Calculated properties

Compound, Symmetry, System, Method, Remark, Result
trigonal CaCu₂As₂, #164, -, MACE-MPA-0 (machine-learned potential), -, cell volume per atom 19.6 A^3/atom
rhombohedral Na₃TeO₃F₃, #146, at 12 GPa, MACE-MPA-0+D3(BJ) (machine-learned potential), -, cell volume per atom 11.7 A^3/atom
monoclinic ordered MnS₀.₈Se₀.₂, #8, -, r2SCAN meta-GGA, not the ground state, Mn-site bond length averaged over the 4 nearest neighbours 2.469 Å
tetragonal Rb₂KTcO₄, #82, at 2.5 GPa, PET-OMat-S (machine-learned potential), -, cell volume per atom 19.5 A^3/atom
MnPbAl2, I4/mmm, on the lattice of MnGaAl2, DFT-LDA, -, DOS within ~0.2 eV of E_F 0.705 states/eV per atom; average band velocity magnitude at E_F 3.181 10⁵ m/s; spin polarization ratio near the Fermi energy -29.43 %; largest local spin magnetic moment μ_spin 1.957 Bohr magnetons
orthorhombic NaNCO, #63, -, HSE06 hybrid DFT, -, calculated lowest direct band-gap energy E_dir 6.344 eV
MgZn3S3Te, Pmn21, -, HSE06 hybrid DFT, -, calculated lowest direct band-gap energy E_dir 3.157 eV
hexagonal ordered Na₀.₅Li₀.₅O, #187, -, HSE06 hybrid DFT, -, calculated band gap 3.87 eV